AlH(CH3)2Cl adsorbed on Al-terminated Al3Ta(110) by rev-vdW-DF2 => nearest-neighbour Cl_ads–Al_surf distance 2.42 angstrom, nearest-neighbour H_ads–Al_surf distance 1.73 angstrom, d_Al–C of the adsorbed species 1.96 angstrom, d_Al–Cl of the adsorbed species 2.31 angstrom, d_Al–H of the adsorbed species 1.71 angstrom
amorphous phase of In-Ga-Zn-O with 5:1:3 cation stoichiometry, Ga atom (bonded to 4 O; 2.61 Å from the defect) at an O vacancy holding two H (charge 0; as two H on metals; the missing O was bonded to 3 In and 1 Ga; nearest metals Ga at 1.9 Å, In at 2.3 Å, In at 2.3 Å, In at 2.4 Å and In at 3.5 Å) by DFT (r2SCAN) (remark: such values missed their lab check; a learned potential made the glass) => ⁷¹Ga quadrupole coupling constant (C_Q) 15.4 MHz, electric-field-gradient (EFG) asymmetry η 0.13
wet-etch step in which aqueous F⁻ breaks the Ge-Si bond of the SiGe cluster model Ge(SiH$_{3}$)(OH)$_{2}$-SiH$_{3}$, extra explicit waters: 2, etchant: 1 M, mechanism: associative by LC-ωPBE-D3(BJ)/SMD//B3LYP-D4 (remark: this method missed its lab check; ωB97M-V's barriers for Ge and SiGe are far above those from measured etch rates) => overall free-energy barrier ΔG‡ (25 °C, largest climb from the reactants or any earlier minimum) 126.0 kJ mol⁻¹, log10(k$_{Eyring}$/s⁻¹) per bond at 25 °C with 1 mol/L etchant -9.3
bare (0001) face of ruthenium, reaction Hf(MeCp)2Me(OMe) → Hf(MeCp)2(OMe)* + Me* (Hf(MeCp)2Me(OMe) = methoxo(methyl)bis(methylcyclopentadienyl)hafnium) at a full inhibitor layer of butanethiol (bound by BuSH → C4H9S* + ½ H2; 5.7 per nm²), less one molecule per cell,, cell footprint 1.57 nm², gas pressure set to 10 Pa by transition-state theory on optB88-vdW//r2SCAN+rVV10 (remark: not checked against measurements; a product has no bond to the surface, and might desorb; from a constrained structure, not a true saddle; the product can fall back, so it assumes a further step that takes 1 s; with estimated vibrations) => log10(net TOF / s⁻¹) at 150 °C, without competing reactions -23.2, log10(net TOF / s⁻¹) at 250 °C, without competing reactions -19.7, log10(net TOF / s⁻¹) at 350 °C, without competing reactions -18.6
non-crystalline AlF$_{3}$, reaction Al* + 3 F* + 3 Ga(NMe2)3(g) → Al vacancy + Al(NMe2)3(g) + 3 GaF(NMe2)2(g) at a top Al atom (originally bonded to 5 F), 1.39 nm² surface cell by r2SCAN+rVV10 (remark: this method missed its lab check on which materials etch; one site of one small amorphous model) => ΔE$_{rxn}$ per atom removed (overall reaction) 5.36 eV
bare (111) face of copper, reaction [CH3O3S]* + HfCp(NMe2)3 → NMe2* + [CH3O3S]Hf(C5H5)(NMe2)2 (HfCp(NMe2)3 = (cyclopentadienyl)tris(dimethylamido)hafnium) at a full inhibitor layer of methanesulfonic acid (bound by MeSO3H → CH3SO3* + ½ H2; 5.4 per nm²), cell footprint 1.48 nm², gas pressure set to 10 Pa by transition-state theory on rev-vdW-DF2//r2SCAN+rVV10 (remark: not checked against measurements; a surface atom is drawn up, over an unknown barrier; an inhibitor lifts off the surface, over an unknown barrier; from a constrained structure, not a true saddle; the reference layer relaxed to a lower form; with estimated vibrations) => lg(k/s⁻¹) for the reaction starting from the adsorbed state, 250 °C -3.9
reactant complex of the gas-phase reaction SiCl(CH3)3 + Si(O)(OSiH3)2 → Si(CH3)3(OSiCl(OSiH3)2), singlet; second reactant: a molecular model of a silanone, which is an Si=O; surface modeled: silica by PBE0-D3(BJ)//ωB97X-D3(BJ) (remark: not checked against measurements) => relative enthalpy ΔH at 298 K (isolated reactants taken as zero) -66.4 kJ mol⁻¹
germanium adatom on a free-standing trigonal-prismatic (2H) MoS$_{2}$ monolayer by dielectric-dependent range-separated hybrid r2SCAN => maximum stable defect charge q$_{max}$ 2 e, most negative stable charge state 0.00 e
pristine (100) surface of TiN, reaction Mo(cht)(CO)3 → C10H7MoO3* + H* (by C-H scission, on the surface's metal atoms; Mo(cht)(CO)3 = tricarbonyl(cycloheptatriene)molybdenum) at a full inhibitor layer of butanethiol (bound by BuSH → C4H9S* + ½ H2; 5.6 per nm²), cell footprint 1.78 nm², gas pressure set to 10 Pa by transition-state theory on r2SCAN+rVV10 (remark: not checked against measurements; from a constrained structure, not a true saddle; its electronic state is in doubt; other bonds change too; the final products' energy is unknown; the inhibitors move aside, over an unknown barrier; the reference layer relaxed to a lower form; with estimated vibrations) => log10(net TOF / s⁻¹) at 150 °C, without competing reactions -80.2, log10(net TOF / s⁻¹) at 250 °C, without competing reactions -65.5, log10(net TOF / s⁻¹) at 350 °C, without competing reactions -55.5
SiH(NMe2)3 adsorbed on hydroxylated monoclinic ZrO2(-111), with 4.5 bridging OH per nm², associative (non-dissociative) adsorption at 0.75 nm⁻² by r2SCAN+rVV10 (remark: a bond of the surface opens) => net QTAIM charge of the adsorbate 0.08 e, vacuum level shift upon adsorption -0.67 eV
[TeF$_{6}$]2- (solvent: water), singlet state, octahedral geometry by ωB97M-V/SMD//B3LYP-D4 with no outer waters => E(HOMO) -8.914 eV, LUMO level (possibly a diffuse orbital) 0.799 eV, continuum solvation free energy ΔG$_{solv}$ -793.5 kJ mol⁻¹, magnitude of the dipole moment with the center of mass as origin 0.04 D
CoSi2 (Fm-3m), free-standing 0.61 nm thick (111) film, 6 atomic layers, both faces Si-terminated and cut 0.77 Å above the next Co layer, with 8.2 N atoms/nm² adsorbed in an ordered layer on the top face, 300 K, current along [1-21] by PBEsol on rescaled r2SCAN geometries (remark: not checked against measurements) => G$_{ball}$/W (ΔE$_{F}$ = -0.2 eV) 6.48 G₀/nm, G$_{ball}$/W (ΔE$_{F}$ = -0.1 eV) 5.83 G₀/nm, G$_{ball}$/W (ΔE$_{F}$ = +0.1 eV) 4.65 G₀/nm, G$_{ball}$/W (ΔE$_{F}$ = +0.2 eV) 3.97 G₀/nm